Calculated properties

[DFT-r2SCAN] orthorhombic Hf3PdNiSi3 (#38), neutral Hf monovacancy (VHf) (next to 6 Hf, 4 Ni and 5 Si), supercell size: 48 atoms: density of electronic states g(E) within roughly 0.4 eV on either side of the Fermi level = 0.415 states/eV per atom
[HISS] hexagonal NbWMo2Te8 (#187): density of electronic states g(E) within roughly 0.4 eV on either side of the Fermi level = 0.222 states/eV per atom
[DFT-r2SCAN] cubic Y4Bi3 (#220), neutral Y antisite on the Bi site (YBi), supercell size: 28 atoms: density of electronic states g(E) within roughly 0.4 eV on either side of the Fermi level = 0.903 states/eV per atom
[HISS] Ti2O3 (Immm), P substituting for O (site 1 of 2), 1 in 27 (remark: doubtful: the cell isn't fully relaxed): density of electronic states g(E) within roughly 0.4 eV on either side of the Fermi level = 0.068 states/eV per atom
[DFT-r2SCAN] cubic MgHfPtZn (#216), neutral Hf antisite on the Pt site (HfPt), supercell size: 32 atoms: density of electronic states g(E) within roughly 0.4 eV on either side of the Fermi level = 0.555 states/eV per atom
[rev-vdW-DF2] tetragonal Ca2Ru2O7 (#141): density of electronic states g(E) within roughly 0.4 eV on either side of the Fermi level = 0.703 states/eV per atom
[SCAN+rVV10] Sr2Pd5Au5 (Pmmm), Na substituting for Sr (next to 6 Au and 12 Pd), 1 in 4: density of electronic states g(E) within roughly 0.4 eV on either side of the Fermi level = 0.515 states/eV per atom
[DFT-HSE06] tetragonal SrRuSn3 (#107), Pb at the Sn position (PbSn) (6-fold site), site fraction 1/15 (remark: doubtful: the cells may differ in a second way, such as a distortion that only some of them made, so their differences needn't come from the stated change): density of electronic states g(E) within roughly 0.4 eV on either side of the Fermi level = 0.471 states/eV per atom
[mBEEF] tetragonal NbAu4Ag (#123), neutral Ag monovacancy (VAg), supercell size: 24 atoms: density of electronic states g(E) within roughly 0.4 eV on either side of the Fermi level = 0.474 states/eV per atom
[LDA (VWN)] delafossite PdCoO2: density of electronic states g(E) within roughly 0.4 eV on either side of the Fermi level = 0.373 states/eV per atom
[DFT-HSE06] Sn3Ge4Si5 (P1), neutral Si vacancy (next to 2 Ge, 1 Si and 1 Sn), 24-atom cell: density of electronic states g(E) within roughly 0.4 eV on either side of the Fermi level = 0.156 states/eV per atom
[GAM] HfTi5Ni4Zn2 (I4/mmm): density of electronic states g(E) within roughly 0.4 eV on either side of the Fermi level = 1.162 states/eV per atom